Formula  Space group  Case  Method  E_form [eV]
HfTiGe  P31m  neutral Ti vacancy, 27-atom cell, from the pure elements  PET-MAD-S 1.6 (machine-learned potential)  2.2